r²SCAN on HSE06 geometries predicts that Cl on O's site next to Sr on Zr's site in monoclinic ZrO2 in P21/c (charge -2, spin 1/2, on the O site with 3 Zr at a mean 2.09 Å, about C1 symmetry, nucleus: Zr with 7 O at 2.05 to 2.27 Å, 5.57 Å from the atom with the most spin) (remark: hardly checked against measurements for such a metal; much of the isotropic part may be the PAW potential's error; the isotropic part is numerically unsure by about 3 MHz; the orbital term is left out, and may be large; the isotropic part lacks core polarization; in a test radical the isotropic part was over 25% off the all-electron value) has an isotropic ⁹¹Zr hyperfine coupling a of -5.01 MHz.

r²SCAN on HSE06 geometries gives Sr on Hf's site next to W on Hf's site in HfZrO4 in Pc (polar orthorhombic phase, Hf and Zr in alternate (001) planes, charge +1, spin 1/2, about C1 symmetry, nucleus: Zr with 7 O at 2.02 to 2.33 Å, 2.1 Å from the atom with the most spin) (remark: this charge is never the stable one; the isotropic part is numerically unsure by about 3 MHz; the isotropic part lacks core polarization; in a test radical the isotropic part was over 25% off the all-electron value) an isotropic ⁹¹Zr hyperfine coupling a of 12.5 MHz.